formula & symmetry & case & functional & Pd magnetic moment at the saddle point [μ_B] & saddle-point relaxation volume [Å3] & closest Pd-Si contact in the saddle-point configuration [Å] & closest Pd-Ti contact in the saddle-point configuration [Å] \\
\hline
TiSi2 & Fddd & Pd migration by the interstitial mechanism, axes a < b < c & DFT-r2SCAN & 0.0 & 24.7 & 2.22 & 2.53 \\